DFT results

formula; symmetry; system; functional; result
Co2 Ir1 Rh1; #119; iron dopant on a rhodium site, 1-in-9 replacement; PBEsol+DMFT; "largest paramagnetic-state d-shell local moment at long times 1.064 μ_B; maximum short-time (τ = 0) d-shell moment 2.126 μ_B"
Nb2MoAl9; C2/m; -; PBEsol+DMFT; "largest paramagnetic-state d-shell local moment at long times 0.390 μ_B; maximum short-time (τ = 0) d-shell moment 1.745 μ_B"
Bi1 Cl6 Cu1 Tl1(100); #5; 3.5-Å-thick slab; PBEsol+DMFT; "largest paramagnetic-state d-shell local moment at long times 0.049 μ_B; maximum short-time (τ = 0) d-shell moment 0.306 μ_B; quasi-particle mass in units of the bare band mass 1.009"
Bi1 Pd6 Sc1; #123; -; PBEsol+DMFT; "largest paramagnetic-state d-shell local moment at long times 0.008 μ_B; maximum short-time (τ = 0) d-shell moment 0.663 μ_B; quasi-particle mass in units of the bare band mass 1.024"
B2 Co1 Cr2; #127; -; PBEsol+DMFT; "largest paramagnetic-state d-shell local moment at long times 0.536 μ_B; maximum short-time (τ = 0) d-shell moment 1.950 μ_B"
Fe9 Hf2 Zr1; #166; -; PBEsol+DMFT; "largest paramagnetic-state d-shell local moment at long times 1.348 μ_B; maximum short-time (τ = 0) d-shell moment 2.173 μ_B"
C1 Co1 Zr1; #189; -; PBEsol+DMFT; "largest paramagnetic-state d-shell local moment at long times 0.510 μ_B; maximum short-time (τ = 0) d-shell moment 1.504 μ_B; quasi-particle mass in units of the bare band mass 1.775"
Fe2Co3Ge; P-3m1; Ni substituting for Fe (site 2 of 3), 1 in 12; PBEsol+DMFT; "largest paramagnetic-state d-shell local moment at long times 2.479 μ_B; maximum short-time (τ = 0) d-shell moment 2.712 μ_B"